Formula  Symmetry  System  Functional  Remark  Result
zinc-blende SiGe  F-43m  Fe on Si's site, an ordered alloy, charge -1, spin 5/2, about Td symmetry, nucleus: Ge with 3 Si at 2.39 Å and 1 Fe at 2.43 Å, 2.43 Å from the atom with the most spin, mean of 4 alike  r2SCAN on HSE06 geometries  the ground state is unsure  N↑ − N↓ in the atom's Voronoi cell 0.107 electrons
zinc-blende gallium(III) phosphide  -  Sn_P, charge +1, spin 1, about C3v symmetry, nucleus: P with 4 Ga at 2.32 to 2.37 Å, 3.99 Å from the atom with the most spin, mean of 3 alike  DD-PBE0 on HSE06 geometries  the ground state is unsure  N↑ − N↓ in the atom's Voronoi cell 0.025 electrons
monoclinic ZrO2  P21/c  Li on Zr's site, charge -2, spin 1/2, about C1 symmetry, nucleus: O with 3 Zr at 2.05 to 2.20 Å, 2.72 Å from the atom with the most spin  r2SCAN on HSE06 geometries  this charge is never the stable one  N↑ − N↓ in the atom's Voronoi cell 0.054 electrons
ordered Hf₀.₅Zr₀.₅O₂  Pc  Ga_Hf-Y_Hf pair, polar orthorhombic phase, Hf and Zr in alternate (001) planes, charge -1, spin 1/2, about C1 symmetry, nucleus: Ga with 6 O at 1.95 to 2.10 Å, part of the defect, 1.95 Å from the atom with the most spin  r2SCAN on HSE06 geometries  a lower, rearranged state exists  N↑ − N↓ in the atom's Voronoi cell -0.010 electrons
3C-silicon carbide  -  W_Si, 3C polytype, charge 0, spin 1, about Td symmetry, nucleus: Si with 4 C at 1.88 to 1.89 Å, 5.35 Å from the atom with the most spin, mean of 12 alike  r2SCAN on HSE06 geometries  -  N↑ − N↓ in the atom's Voronoi cell 0.001 electrons
polar orthorhombic hafnia  Pca2₁  F_O-F_O pair, charge -1, spin 1/2, on the O site with 3 Hf at a mean 2.10 Å and the O site with 4 Hf at a mean 2.18 Å, about C1 symmetry, nucleus: Hf with 6 O at 2.09 to 2.26 Å, 3.19 Å from the atom with the most spin  r2SCAN on HSE06 geometries  this charge is never the stable one; the electron may be partly the host's own  N↑ − N↓ in the atom's Voronoi cell 0.177 electrons
β-silicon nitride  P6₃/m  Nb_Si, charge -1, spin 1, about Cs symmetry, nucleus: Si with 4 N at 1.67 to 1.76 Å, 3.02 Å from the atom with the most spin, mean of 2 alike  r2SCAN on HSE06 geometries  -  N↑ − N↓ in the atom's Voronoi cell 0.035 electrons
zinc-blende GaAs  F-43m  Cr on Ga's site, charge -1, spin 2, about Cs symmetry, nucleus: Ga with 4 As at 2.43 to 2.47 Å, 3.99 Å from the atom with the most spin, mean of 2 alike  DD-PBE0 on HSE06 geometries  -  N↑ − N↓ in the atom's Voronoi cell 0.017 electrons
IGZO  P2/m  vanadium substituting for gallium, Ga and Zn ordered in rows, charge 0, spin 1, about Cs symmetry, nucleus: V with 5 O at 1.89 to 2.14 Å, part of the defect and with the most spin  r2SCAN on HSE06 geometries  -  N↑ − N↓ in the atom's Voronoi cell 1.830 electrons
diamond cubic Si  Fd-3m  Bi on Si's site next to interstitial N, charge +1, spin 1/2, about Cs symmetry, nucleus: Si with 3 Si at 2.34 Å and 1 Bi at 2.71 Å, 6.0 Å from the atom with the most spin  DD-PBE0 on HSE06 geometries  sensitive to the k-mesh  N↑ − N↓ in the atom's Voronoi cell 0.163 electrons
alpha-aluminum oxide  -  Ca_Al-Y_Al pair, charge 0, spin 1/2, about C1 symmetry, nucleus: Al with 6 O at 1.81 to 1.98 Å, 1.96 Å from the atom with the most spin  HSE  -  N↑ − N↓ in the atom's Voronoi cell -0.008 electrons; site-projected net spin of s character (PAW sphere) -0.002 electrons; l = 1 component of the spin population in the atom's PAW sphere -0.004 electrons; d-orbital spin population in the atom's PAW sphere -0.002 electrons
C  Fd-3m  Fe on C's site, charge +1, spin 1/2, about D2d symmetry, nucleus: Fe with 4 C at 1.75 Å, part of the defect and with the most spin  r2SCAN on HSE06 geometries  -  N↑ − N↓ in the atom's Voronoi cell 1.076 electrons
hexagonal La2O3  P-3m1  Cu on La's site, charge +2, spin 1, about C1 symmetry, nucleus: La with 7 O at 2.29 to 2.69 Å, 2.67 Å from the atom with the most spin  r2SCAN on HSE06 geometries  a lower, rearranged state exists  N↑ − N↓ in the atom's Voronoi cell 0.013 electrons
magnesia  Fm3̄m  Sc_Mg-Hᵢ pair, charge +1, spin 1/2, about C3v symmetry, nucleus: Sc with 1 H at 1.93 Å and 6 O at 2.11 to 2.13 Å, part of the defect, 1.93 Å from the atom with the most spin  r2SCAN on HSE06 geometries  this charge is never the stable one  N↑ − N↓ in the atom's Voronoi cell 0.050 electrons
wurtzite gallium(III) nitride  P6₃mc  Mn_Ga-Sc_Ga pair, charge +1, spin 3/2, about Cs symmetry, nucleus: Sc with 4 N at 2.04 to 2.12 Å, part of the defect, 3.16 Å from the atom with the most spin  DD-PBE0 on HSE06 geometries  -  N↑ − N↓ in the atom's Voronoi cell 0.007 electrons
ZB indium(III) phosphide  -  In_P, charge -1, spin 1/2, about Cs symmetry, nucleus: In with 4 In at 2.63 to 2.79 Å, part of the defect and with the most spin  PBEsol on HSE06 geometries  -  N↑ − N↓ in the atom's Voronoi cell 0.240 electrons
α-germanium  -  N_Ge-Oᵢ pair, at the measured lattice, charge 0, spin 1/2, about C1 symmetry, nucleus: Ge with 4 Ge at 2.45 Å, 4.03 Å from the atom with the most spin, the lower in isotropic coupling's size of 2 such  HSE  -  N↑ − N↓ in the atom's Voronoi cell 0.037 electrons; site-projected net spin of s character (PAW sphere) 0.004 electrons; l = 1 component of the spin population in the atom's PAW sphere 0.018 electrons; d-orbital spin population in the atom's PAW sphere 0.001 electrons
2H-aluminum nitride  -  Zr_Al-Hᵢ pair, charge -1, spin 1/2, about Cs symmetry, nucleus: Al with 4 N at 1.81 to 1.90 Å, 3.23 Å from the atom with the most spin, mean of 2 alike  DD-PBE0 on HSE06 geometries  -  N↑ − N↓ in the atom's Voronoi cell 0.012 electrons
zircon (ZrSiO₄)  -  Y_Zr-Hᵢ pair, charge -1, spin 1/2, about C1 symmetry, nucleus: O with 1 Si at 1.61 Å and 2 Zr at 2.16 to 2.20 Å, 2.16 Å from the atom with the most spin  r2SCAN on HSE06 geometries  this charge is never the stable one  N↑ − N↓ in the atom's Voronoi cell 0.035 electrons
cubic yttria  Ia3̄  F_O-Zr_Y pair, charge -1, spin 1/2, on the Y site with 6 O at a mean 2.28 Å, about C1 symmetry, nucleus: Y with 6 O at 2.24 to 2.39 Å, 3.77 Å from the atom with the most spin  DD-PBE0 on HSE06 geometries  -  N↑ − N↓ in the atom's Voronoi cell 0.145 electrons